Computed values

trigonal Pb$_{3}$C$_{2}$Ge (#156) by PET-OMAD-S (machine-learned potential) => bulk elastic modulus 61 GPa
tetragonal MnCoB$_{2}$ (#119) by SevenNet-l3i5 (machine-learned potential) => bulk elastic modulus 243 GPa
trigonal AlNO$_{4}$ (#154) by MACE-MPA-0 (machine-learned potential) => bulk elastic modulus 83 GPa
MnPdPt2Ni4 (Pmm2) by PET-OMat-S (machine-learned potential) => bulk elastic modulus 169 GPa
triclinic ordered Na$_{0.5}$Li$_{0.5}$CuO$_{2}$ (#2) by MACE-MPA-0 (machine-learned potential) => bulk elastic modulus 69 GPa
rhombohedral MgGeN$_{2}$ (#160) by DFT-PBE => bulk elastic modulus 129 GPa
cubic Mg$_{3}$Bi (#221) by PET-OMAD-S (machine-learned potential) => bulk elastic modulus 44 GPa
W (Im-3m) by DFT-PBE => bulk elastic modulus 303 GPa [measured: bulk modulus 323 GPa (bcc)]
half-Heusler ScNiBi by DFT-PBEsol => bulk elastic modulus 101 GPa
cubic NaSbF$_{6}$ (#225) by PET-OMAD-S (machine-learned potential) => bulk elastic modulus 20 GPa
1T-ZrSe$_{2}$, lattice fixed to that of SnSe$_{2}$ by rev-vdW-DF2 => bulk elastic modulus 29 GPa
cubic RbF (#225) by PBE+D4 => bulk elastic modulus 26 GPa [measured: bulk modulus 26.2 GPa (rocksalt, 293 K)]
tetragonal CrMoC (#119) by PET-OMat-S (machine-learned potential) => bulk elastic modulus 205 GPa
orthorhombic Sc$_{6}$InN$_{7}$ (#71) by PET-MAD-S 1.6 (machine-learned potential) => bulk elastic modulus 195 GPa
orthorhombic ordered Si$_{0.5}$Sn$_{0.5}$ (#51) by PET-OMAD-S (machine-learned potential) => bulk elastic modulus 58 GPa
tetragonal ordered InSb$_{0.2}$As$_{0.8}$ (#119) by PET-OMat-S (machine-learned potential) => bulk elastic modulus 46 GPa